Calculated properties

Crystal	Space group	Functional	Result
EuYTl2	P4/mmm	r²SCAN	minimum Y–Tl interatomic distance 3.28 Å; minimum Eu–Tl interatomic distance 3.43 Å
Al₂Ag₄Y₃	No. 12	r²SCAN	minimum Ag–Al interatomic distance 2.61 Å; minimum Y–Ag interatomic distance 3.09 Å
Al₂CoY	No. 63	r²SCAN	minimum Co–Al interatomic distance 2.45 Å; minimum Y–Co interatomic distance 2.77 Å
Pt₄RuTa₅	No. 123	r²SCAN	minimum Ta–Ru interatomic distance 2.74 Å; minimum Pt–Pt interatomic distance 2.83 Å; minimum Ta–Ta interatomic distance 2.83 Å